DFT results

formula; space group; system; theory; remark; number of singly occupied orbitals in the +3 charge state; number of singly occupied orbitals in the 0 charge state; number of singly occupied orbitals in the -1 charge state; number of singly occupied orbitals in the -2 charge state; number of singly occupied orbitals in the -3 charge state
ordered Sc0.125Ga0.875N; Cm; vacant Ga site (Va_Ga), site 4b at 0.34 0.25 0.17; r2SCAN with HSE06 band edges; further charges may be stable; 0.00; 3; 2; 1; 0.00